First-principles data

compound & case & theory & remark & result \\
\hline
the reactant complex of the gas-phase insertion YCl3 + SiF2 → Y(SiClF2)Cl2 & singlet & PBE0-D3(BJ)//ωB97X-D3(BJ) & not checked against measurements & 298 K enthalpy referenced to the isolated reactants -113.1 kJ/mol \\
α-cristobalite SiO2(101) with 4.9 single silanols per nm² & surface O atom (bonded to Si, and to Cu of the adsorbate; 0.2 Å below the adsorbate-free surface's top heavy atom) beside the adsorbed product of the step O-H* + Cu(acac)2 → O-Cu(acac)* + Hacac, coverage 0.61 per nm² & r2SCAN+rVV10 & the product may have lower forms & oxygen–silicon bond length 1.59 Å; O–Cu bond length to the adsorbate 1.79 Å \\